DFT results

We ran PBEsol on the band of the Hf-O stretch of OH bonded to Hf (the 3rd highest in wavenumber of 3 such; 2 modes per cell) at the reacting site after the step O-HfCl(OH)2* + H2O → O-Hf(OH)3* + HCl (earlier: HfCl4 binds at O-H and loses Cl as HCl, then H2O replaces the grafted group's Cl with OH, releasing HCl (twice)) on low-cristobalite SiO2(101) (single-silanol coverage: 4.9 nm⁻²) (1.6 nm² surface cell) (remark: not checked against measurements; the product may have lower forms; less sure, as it couples to atoms that were held; rough, from few k-points) and found that its in-plane infrared intensity I_x + I_y per cell is 300 km/mol.